Calculated properties

According to PBEsol, a (110)-oriented surface of Au-Cu-Al compound AuCuAl4 (Cmme, No. 67) (d_slab = 4.4 Å) has a work function of 4.64 eV. At the PBE level, a (001)-oriented surface of Ti2CrSi6 (titanium chromium silicide) (C222, No. 21) (d_slab = 6.4 Å) (remark: doubtful) shows a work function of 3.56 eV. At the PBEsol level, the (001) surface of CuSe2 (Pa-3) (6.0 Å film) shows a work function of 5.23 eV. At the LDA level, the (110) surface of NbAs (I41md) (4.9 Å film) shows a work function of 4.91 eV. At the PBE level, a (100)-oriented surface of Pt-Ni compound PtNi6 (C2/m, No. 12) (d_slab = 15.0 Å) shows a work function of 4.22 eV. At the r²SCAN level, alpha-WB(110) surface (d_slab = 4.4 Å) shows a work function of 4.63 eV. According to PBEsol, hexagonal close-packed Zr(0001) surface (d_slab = 12.8 Å) has a work function of 4.31 eV. In experiments on Zr (P63/mmc), the work function is 4.12 eV (thermionic emission). According to PBEsol, ordered TiGa0.5Al0.5(110) surface (Pmmm, No. 47) (d_slab = 9.2 Å) has a work function of 4.37 eV. According to PBE, a (100)-oriented surface of CoNiB2 (cobalt nickel boride) (C2/m, No. 12) (d_slab = 10.8 Å) has a work function of 5.06 eV. At the PBEsol level, Heusler SnAg2Li(110) surface (d_slab = 6.9 Å) shows a work function of 4.27 eV. According to PBE, rock salt LuS(110) surface (Fm-3m, No. 225) (d_slab = 11.3 Å) has a work function of 3.07 eV. At the RPBE level, the (11-20) surface of CoCu (P-6m2) (4.9 Å film) shows a work function of 4.27 eV.